{"compound": "SiO2 over Si3N4", "system": "N atom (bonded to 3 Si at 1.71 to 1.76 Å; 6.6 Å from the defect's centre; 2.9 Å into the amorphous Si3N4 from the interface) at interstitial O (charge -2; 0.8 Å into the amorphous SiO2 from the interface) in a stack", "method": "r2SCAN ΔSCF on HSE06 geometries", "remark": "atoms' shifts narrowly missed their lab check; one small model of the interface; atoms move off their sites; not converged with the cell's size", "N 1s chemical shift relative to the same atom in the absence of the defect [eV]": -0.73}
{"compound": "MgZnSe2", "space_group": "P-4m2", "system": "W on Mg's site, an ordered alloy", "method": "r2SCAN+rVV10 with HSE06 band edges", "remark": "such peaks were too low in GaN", "vertical emission energy for radiative hole capture by the +1 state [eV]": 1.09}
{"compound": "OH-terminated α-cristobalite SiO2(101) with 4.9 single Si-OH groups per nm²", "system": "band of the skeletal bend at CH bonded to two C and Ru (mixed with the bend of CH bonded to two C and Ru; skeletal bend at Ru bonded to five C and two O; the higher in wavenumber of 2 such; one mode per cell) at the reacting site before the step O-Ru(C5H5)* + H2O + H2O → O-Ru(OH)* + CpH + H2O (earlier: RuCp2 binds at O-H and loses Cp as CpH), cell covering 1.6 square nanometres", "method": "GGA-PBEsol", "remark": "not checked against measurements", "out-of-plane IR intensity per cell [km/mol]": 2.3}
{"compound": "diamond(100)-(2×1), with one H on each dimer atom, after adsorbing 4.0 HF per nm²", "system": "removal of one surface atom as CH2(g), 1.01 nm² cell", "method": "RPBE//r2SCAN+rVV10", "remark": "not checked against measurements; a rebuilt layer, which a real surface needn't reach; an upper bound", "removal energy at the easiest site found, with any ligands taken from the surface [eV]": 5.08}
{"compound": "antiferrodistortive O3SrTi", "system": "Re_Ti defect, net spin moment: 2 μB for charge +1, 3 μB for charge 0", "method": "HSE06 + one-dimensional multiphonon theory", "remark": "the carrier changes its orbital on the way; depends on the cell's size; may include a distortion of the host itself; such values missed their lab check badly, and real capture can be far faster", "electron-capture cross section of the +1 charge state at room temperature, direct multiphonon process [cm²]": 1.6e-14, "electron-capture cross section of the +1 charge state at 150 K, direct multiphonon process [cm²]": 2.5e-14, "electron-capture cross section of the +1 charge state at 450 K, direct multiphonon process [cm²]": 1.1e-14, "electron trapping coefficient at room temperature via direct multiphonon emission, trap charge state +1 prior to capture [cm³/s]": 1.8e-07, "E_σ for electron capture near 300 K, initial charge state q = +1 [eV]": -0.02}
{"compound": "the reaction SiH4* → SiH3* + H* on Si-terminated tetragonal WSi2(112) precovered with 18.5 W per nm²", "system": "1.24 nm² cell", "method": "harmonic transition-state theory on optB88-vdW//rev-vdW-DF2", "remark": "the same calculation in rev-vdW-DF2 missed its lab check on clean surfaces' barriers; an adsorbed state may be short-lived; it may split as it lands; the surface itself rearranges; the layer rearranges into a higher form than its reference, and a lower one may exist; the layer is metastable; only an estimate, as no saddle converged", "decadic logarithm of the forward rate coefficient in s⁻¹ at 200 °C": 8.8, "decadic logarithm of the forward rate coefficient in s⁻¹ at 300 °C": 9.5, "decadic logarithm of the forward rate coefficient in s⁻¹ at 400 °C": 10.0}
{"compound": "HfZrO4", "space_group": "Pc", "system": "Al on Zr's site next to Ga on Hf's site, polar orthorhombic phase, Hf and Zr in alternate (001) planes, charge -1, spin 1/2, about C1 symmetry, nucleus: Zr with 7 O at 2.01 to 2.42 Å, 2.42 Å from the atom with the most spin", "method": "HSE06 hybrid DFT", "remark": "this charge is never the stable one; the isotropic part is numerically unsure by about 3 MHz; the isotropic part lacks core polarization", "⁹¹Zr isotropic hyperfine coupling constant [MHz]": 6.85}
{"compound": "clean, 2×1-reconstructed (001) face of germanium", "system": "band of the rock of GeH3 bonded to Ge (2 modes per cell) at the reacting site after the step GeH4(g) → GeH3* + H* (at the two atoms of one dimer (bare Ge and bare Ge)), cell covering 2.6 square nanometres", "method": "rev-vdW-DF2", "remark": "the product may have lower forms", "ω_harm (intensity-weighted mean) [cm⁻¹]": 434}
{"compound": "InP", "system": "K_In defect, q = -2, K relaxed off-site, no electron–phonon scattering, defect density 1e20 cm⁻³", "method": "PBEsol (partly with r2SCAN force constants) + T-matrix and Boltzmann transport", "remark": "the same calculation in r2SCAN missed its lab check on dopants that give free carriers; the defect's scattering is probably a little low", "κ_L reduction at room temperature [%]": 75, "increase in thermal resistivity at room temperature [m K/kW]": 57}
{"compound": "C adatom on Ir(111) precovered with 5.8 O atoms per nm²", "system": "1.03 nm² of surface per periodic cell", "method": "r2SCAN+rVV10//rev-vdW-DF2", "remark": "the same calculation in rev-vdW-DF2 missed its lab check on clean surfaces", "energy of formation from CH4(g) and H2(g) [eV]": 1.94, "adsorption energy penalty vs. the clean surface (positive = weaker binding) [eV]": 0.54}
{"compound": "one Rh atom filling a single Ti vacancy 5.1 Å beneath the Si/Ti-terminated (210) facet of TiSi", "system": "lattice parameters b < c < a", "method": "rev-vdW-DF2", "remark": "this method missed its lab check on pure metals", "Rh_Ti defect formation energy with chemical potentials from solid Rh and solid Ti [eV]": 1.22}
{"compound": "β-Si3N4 (0001) face with 6.0 F/nm² plus 6.0 NH/nm²", "system": "recoil ejection of SiF from the surface, kick 50° from the outward normal at a random open azimuth to the group SiF as a whole, which has 3 Si-N bonds to the surface and whose Si lies 1.28 Å below the highest atom, 1.50 nm² cell at 0 K", "method": "r2SCAN+rVV10 on r2SCAN geometries", "remark": "not checked against measurements", "energy cost of removing a neutral SiF group with both fragment and surface held rigid [eV]": 13.46}
{"compound": "cubic O3Y2", "system": "(Si_Y–Zr_Y) defect complex, charge 0, on the Y site with 6 O at 2.25 to 2.33 Å, atom: O with 1 Zr at 2.06 Å and 2 Y at 2.18 to 2.20 Å, 2.1 Å from the defect", "method": "HSE06 ΔSCF on r2SCAN geometries", "remark": "such values missed their lab check", "O 1s core-level binding energy shift from the defect-free crystal [eV]": -0.36}
{"compound": "AsGa", "system": "(B_Ga–Cu_Ga) defect complex, charge -2, Cs symmetry, local vibrational mode: the 2nd highest of 3", "method": "HSE06 at r2SCAN's lattice", "harmonic vibrational frequency (64-site supercell, single k-point) [cm⁻¹]": 507}
{"compound": "slab of Si0.5Ge0.5(100)-(2×1) with one Cl at each end of every surface dimer", "system": "one impact of a neutral 25 eV Xe atom, incident at 0° to the surface normal, trajectory 0.53 Å from Cl (height 2.0 Å above the top) and 1.22 Å from a top-level Ge, 0 K slab, snapshot at peak projectile force", "method": "PBEsol on r2SCAN geometries", "remark": "not checked against measurements; one trajectory, not a mean", "E_pot relative to the resting slab plus the isolated projectile [eV]": 8.34}
{"compound": "amorphous oxide with a metal composition of In:Ga:Zn = 1:4:1", "system": "O atom (bonded to 1 In, 1 Ga and 1 Zn at 1.83 to 2.00 Å), quenched structure 7, no defects", "method": "r2SCAN meta-GGA", "remark": "such values missed their lab check; a learned potential made the glass", "electric quadrupole coupling constant C_Q of the O-17 nucleus [MHz]": 5.73, "quadrupolar asymmetry": 0.43}
{"compound": "ZnEt2 adsorbed on bare amorphous Al2O3", "system": "coverage 0.90 per nm², intact", "method": "HSE06-D3//r2SCAN+rVV10", "remark": "not checked against measurements; one small patch, and a learned potential made the glass; at best metastable, as a reacted form is lower in r2SCAN+rVV10; a bond of the surface opens", "energy of adsorption, negative when adsorption is favorable [eV]": -1.52}
{"compound": "hexagonal La2O3", "space_group": "P-3m1", "system": "N on O's site next to Zr on La's site, charge +3, spin 1/2, on the O site with 4 La at a mean 2.39 Å, about C1 symmetry, nucleus: La with 7 O at 2.32 to 2.75 Å and 1 N at 3.26 Å, 3.26 Å from the atom with the most spin", "method": "r2SCAN on HSE06 geometries", "local spin population from Voronoi analysis [electrons]": 0.006}
{"compound": "4H-SiC(0001) with 1 ML of H atop the surface Si atoms", "system": "band of the Si-H stretch of SiH bonded to three C (5 modes per cell) at the reacting site before the step Si-H* + Hf(NMe2)4 → Si-Hf(NMe2)3* + HNMe2, cell covering 1.0 square nanometres", "method": "r2SCAN+rVV10", "ω_harm (lowest mode of the band) [cm⁻¹]": 2174, "ν̃_harm of the band's highest-wavenumber component [cm⁻¹]": 2186}
{"compound": "(10-10) surface of AlN with one OH group bonded to each outermost aluminum and one hydrogen atom to each outermost nitrogen", "system": "band of the bend of NH bonded to three Al (mixed with the bend of OH bonded to Al and Mo; the 2nd highest in wavenumber of 3 such; 2 modes per cell) at the reacting site after the step O-H* + MoO2Cl2 → O-MoO2Cl* + HCl, cell covering 0.9 square nanometres", "method": "GGA-PBEsol", "remark": "not checked against measurements; the product may have lower forms", "out-of-plane IR intensity per cell [km/mol]": 180}
{"compound": "*Ta(CH3)3Cl2 decomposition to *Ta(CH3)2Cl2 + *CH3 over the Al-terminated (110) facet of Al3Ta already covered by 17.9 Ta adatoms per nm²", "system": "1.4 nm² of surface per periodic cell", "method": "harmonic transition-state theory on optB88-vdW//rev-vdW-DF2", "remark": "the same calculation in rev-vdW-DF2 missed its lab check on clean surfaces' barriers; it may split as it lands; may be too fast, as any rise to the separated fragments isn't counted; DFT didn't follow the whole path; further bonds break past the saddle", "decadic logarithm of the forward rate coefficient in s⁻¹ at 200 °C": 8.8, "decadic logarithm of the forward rate coefficient in s⁻¹ at 300 °C": 9.5, "decadic logarithm of the forward rate coefficient in s⁻¹ at 400 °C": 9.9}
{"compound": "bixbyite In2O3(111) fluorinated with 3.4 bridging F per nm²", "system": "recoil ejection of F from the surface, F recoil of 6.572 eV, one trajectory, polar 25° from the outward normal, azimuth random among open directions, F outermost with 2 bonds to surface In atoms, 1.78 nm² cell, 0 K", "method": "r2SCAN molecular dynamics", "peak magnitude of the restoring force acting on the F recoil [eV/Å]": 2.51, "F height change z − z_0 at the peak restoring force [Å]": 1.04, "ejection angle from the surface normal as the F clears the surface [degrees]": 49, "in-plane kinetic energy of F on leaving the surface [eV]": 1.12, "E_k(slab) when the F gets clear of the surface [eV]": 0.49, "maximum atomic displacement in the slab as the F atom clears the surface [Å]": 0.34}
{"compound": "cubic AlSc", "space_group": "Pm-3m", "system": "V_Al–Ar complex, Ar surrounded by 8 Sc and 1 Al, including the cost of creating the vacancy, relative to gas-phase Ar and pure elemental Al", "method": "r2SCAN meta-GGA", "remark": "not checked against measurements", "dissolution energy neglecting zero-point vibrations [eV]": 5.61, "E_sol (with ZPE) [eV]": 5.64}
{"compound": "tetragonal O2Ru", "space_group": "P42/mnm", "system": "migration of the fluorine interstitial, along the fastest direction [001], p(F2) = 1 bar, assuming a dilute solution and no compound formation", "method": "RPBE + harmonic transition-state theory on rescaled r2SCAN geometries and vibrations", "remark": "not checked against measurements; run without spin, though r2SCAN would give the crystal moments; one saddle of the network is mostly a move of host atoms, with an assumed prefactor; an unconverged hop may be higher; a lower path may have been missed", "log₁₀[Φ/(atoms m⁻¹ s⁻¹)] at 100 °C": -14.9, "log₁₀[Φ/(atoms m⁻¹ s⁻¹)] at 400 °C": -0.3, "log₁₀[Φ/(atoms m⁻¹ s⁻¹)] at 800 °C": 6.5}